Simulation summary

| Crystal | Space group | System | Method | Theoretical electronic band gap [eV] | experimental value |
|---|---|---|---|---|---|
| ordered HgS0.25Se0.5Te0.25 | Pmm2 | - | mBEEF | 0.00 | - |
| Se2Si | Ibam | - | DFT (PBEsol) | 1.42 | Se2Si (phase not stated): band gap 2.4 eV |
| AgCuHgS4Si | I-4 | - | hybrid DFT (HSE06) | 1.56 | - |
| BaAsO3 | Fm-3m | - | hybrid DFT (HSE06) | 1.40 | - |
| RbAgTe | P63/mmc | - | evGW@r²SCAN | 1.52 | - |
| MgO3Si | C2/m | biaxially strained by +1.6% in the (001) plane | hybrid DFT (HSE06) | 6.34 | unstrained MgO3Si (enstatite, Pbca): band gap 8.8 eV (300 K, normal-incidence specular reflectance) |
| HfO3Zn | R3c | - | B1WC | 5.20 | - |
| Ti2AlN | P63/mmc | +1.12% shear strain between [0001] and [11-20] | hybrid DFT (HSE06) | 0.00 | unstrained Ti2AlN (MAX phase, P63/mmc): band gap 0 eV (a metal, no gap) |
| ordered Sc0.8Al0.2N | Immm | - | r²SCANh | 1.22 | - |
| O4RhScZn | Imma | - | HSEsol | 2.58 | - |
| PdSiZr | P-62m | - | hybrid DFT (HSE06) | 0.00 | - |
| ordered Ta0.5Nb0.5N | P31m | - | HISS | 0.00 | - |
| HfNb3Pd3Ti3Zr2 | Cmm2 | - | DFT (r2SCAN) | 0.00 | - |
| Zn7S6Te | Imm2 | - | DD-PBE0 | 1.92 | - |
| In2Ga2AsP2Sb | P2 | -2% biaxial strain in the (100) plane | DFT (r2SCAN) | 0.38 | - |
| GaP | Fm-3m | lattice parameters set to InP values | hybrid DFT (HSE06) | 0.00 | unstrained GaP (phase not stated): band gap 2.25 eV (298 K, from conductivity slope or optical absorption edge, not stated which) |
| RuV | P4/mmm | - | DFT (r2SCAN) | 0.00 | RuV (CsCl type, Pm-3m): band gap 0 eV (a metal, no gap) |
| L12 AuNi3 | - | - | hybrid DFT (HSE06) | 0.00 | - |
| La4Pt | P2/m | - | PBEsol+SOC | 0.00 | - |
| AsBiSr2Zn | Cmc21 | - | hybrid DFT (HSE06) | 0.61 | - |
| half-Heusler GePtTi | - | - | HSEsol | 1.62 | - |
| TiGeN2O | Cc | - | DFT (r2SCAN) | 2.97 | - |
| Co9Mo2V | P-3m1 | - | PBEsol+SOC | 0.00 | - |
| NbWGe | P-62m | - | LDA (VWN) | 0.00 | - |